First-principles data

formula	space group	case	theory	remark	formation energy [eV]
HfAsO4F	C2/m	neutral As interstitial, 28-atom cell, from the pure elements	SevenNet-0 (machine-learned potential)	-	1.13
SnSi<sub>3</sub>	P3m1	neutral vacant tin site (site 1 of 3), 36-site supercell, μ_Si at the Si-rich limit	SOGGA11	doubtful: it includes the strain energy of another functional's geometry	2.13
HfTiTe4	P-3m1	neutral Hf vacancy, 36-atom cell, from the pure elements	SevenNet-0 (machine-learned potential)	doubtful: it includes the strain energy of another functional's geometry	2.98
Fe<sub>2</sub>Co<sub>3</sub>Pt	P-3m1	neutral vacant cobalt site (14-fold site), pure-element reservoirs, 36-atom supercell	MACE-MPA-0 (machine-learned potential)	-	1.48
Sc<sub>5</sub>BiSe<sub>4</sub>	Immm	neutral vacant selenium site (site 2 of 2), pure-element reservoirs, 30-atom supercell	SevenNet-0 (machine-learned potential)	-	3.87
Sn<sub>4</sub>GeTe<sub>5</sub>	C2/m	neutral oxygen interstitial defect, pure-element reservoirs, 30-atom supercell	HSE06	doubtful: it includes the strain energy of another functional's geometry	-0.63
AsP	P3m1	neutral vacant arsenic site, 36-site supercell, μ_As at the As-rich limit	SevenNet-l3i5 (machine-learned potential)	doubtful: it includes the strain energy of another functional's geometry	1.22
Sr<sub>2</sub>Ir<sub>4</sub>ZnSn<sub>3</sub>	P-4m2	neutral vacant strontium site, pure-element reservoirs, 30-atom supercell	PBEsol	-	3.78
Sn<sub>3</sub>As<sub>2</sub>Se<sub>6</sub>	P-3	neutral arsenic-on-tin antisite (8-fold site), pure-element reservoirs, 33-atom supercell	HSE06	doubtful: it includes the strain energy of another functional's geometry	2.20
BaMg2AgGe	I4mm	neutral Ge-on-Ag antisite, 25-atom cell, from the pure elements	r2SCAN	-	-0.81
Zr<sub>2</sub>TiMoC<sub>4</sub>	C2/m	neutral vacant titanium site, pure-element reservoirs, 32-atom supercell	r2SCAN+SOC	doubtful: it includes the strain energy of another functional's geometry	6.87
ZrNb5N6	P-6m2	neutral Nb vacancy (site 3 of 3), 48-atom cell, from the pure elements	r2SCAN	-	2.58